Simulation summary

Calculations on Co4HfZrSi4 in C2/m (+5.4% shear strain between [001] and [010]) with SevenNet-0 (machine-learned potential) yield an E_strain of 8.342 meV/atom and a τ of 3.756 GPa.

Calculations on PtPdAu2 in P2/m (+1.5% uniaxial strain along [001], other dimensions held) with SevenNet-0 (machine-learned potential) yield an E_strain of 2.151 meV/atom and an applied uniaxial stress (σ > 0 for tension) of 2.692 GPa.

Calculations on alpha-PbO in P4/nmm (-1% biaxial strain in the (001) plane) with r²SCAN+D3(BJ) yield an E_strain of 1.657 meV/atom and an average in-plane stress (tensile positive) of -1.301 GPa.

With PET-OMAD-S+D3(BJ) (machine-learned potential), we obtain for Cr₂MoSi₆ in C222 (biaxially strained by -0.8% in the (001) plane) an E_strain of 2.145 meV/atom and an average in-plane stress (tensile positive) of -3.713 GPa.

Calculations on InAlGa₂Y₂N₆ in P1 (biaxially strained by +1.6% in the (001) plane) with PET-MAD-S 1.6+D3(BJ) (machine-learned potential) yield an E_strain of 6.017 meV/atom and an average in-plane stress (tensile positive) of 4.324 GPa.

With PBEsol, we obtain for Sn₂PbBaO₆ in Amm2 (biaxially strained by -0.5% in the (001) plane) an E_strain of 0.650 meV/atom and an average in-plane stress (tensile positive) of -1.508 GPa.

With PBE, we obtain for Ti₃SrBa₂O₉ in P3m1 (uniaxial [11̄00] strain of -1%) an E_strain of 0.540 meV/atom and an applied uniaxial stress (σ > 0 for tension) of -1.464 GPa.

With rigid-ion Morse (force field), we obtain for ZnMgO₂ in P3m1 (uniaxial [112̄0] strain of +3%) an E_strain of 2.703 meV/atom and an applied uniaxial stress (σ > 0 for tension) of 2.347 GPa.

With SevenNet-l3i5 (machine-learned potential), we obtain for quartz (silicon(IV) oxide) in P3₁21 (uniaxial [0001] strain of +2%) an E_strain of 1.415 meV/atom and an applied uniaxial stress (σ > 0 for tension) of 1.688 GPa.

With PBE, we obtain for Cd₃PbSe₂Te₂ in Pm (ε_biax = -2.4% in the (010) plane, all other strains zero) an E_strain of 8.943 meV/atom and an average in-plane stress (tensile positive) of -1.559 GPa.

Calculations on Ti3VSi8 in C222 (+2% biaxial strain in the (001) plane, other dimensions held) with CHGNet 0.3.0 (machine-learned potential) yield an E_strain of 8.920 meV/atom and an average in-plane stress (tensile positive) of 5.045 GPa.

With PBEsol, we obtain for skutterudite iridium triantimonide (uniaxial [111] strain of -0.8%) an E_strain of 0.724 meV/atom and an applied uniaxial stress (σ > 0 for tension) of -1.144 GPa.